First-principles data

Calculations on SrPt2Cd2 in P4/mmm with r²SCAN yield a theoretical energy gap of 0.0 eV. Calculations on CdIBr in No. 156 with rev-vdW-DF2 yield a theoretical density of 5.44 g/cm3 and an energy relative to the most stable decomposition products of 13 meV per atom. With PBEsol, we obtain for rock-salt PaN a relative temperature coefficient of the electron-phonon resistivity, d(ln ρ)/dT, at 300 K of 0.40 % per K. Calculations on MoIrGe in Pnma with r²SCAN yield a theoretical density of 13.26 g/cm3, a cohesive energy E_c of 5.72 eV/atom and an electronic density of states at the Fermi level N(E_F) of 0.156 per eV per atom. With r2SCAN+rVV10, we obtain for SiPCl in No. 160 a maximum eigenvalue of the hole effective-mass tensor of 7.97 m_e, a splitting between the top two valence bands at the VBM of 0.00 eV, a smallest splitting between the lowest and next conduction bands near the conduction band minimum of 0.44 eV, a minimum splitting between the top two valence bands near the VBM of 0.00 eV and a limited density-of-states mass m_de for electrons of 1.87 m_e. With scattering in proportion to the density of states in r2SCAN with spin-orbit coupling, we obtain for CuCl in P3121 (temperature: 600, doping: 21) a Seebeck coefficient at 600 K and a hole concentration of 10²¹ cm⁻³ with a scattering rate proportional to the density of states of 158 uV/K. Calculations on PtCs2I6 in No. 225 with r2SCAN+rVV10 yield a theoretical density of 5.58 g/cm3, an energy relative to the most stable decomposition products of -77 meV per atom and a cohesive energy E_c of 2.79 eV/atom. Calculations on β-NaN3 with HSE06 yield a formation energy of 0.0 eV/atom. Measurements on it find a formation enthalpy of 21.7 kJ/mol, or 0.0562 eV/atom (298.15 K).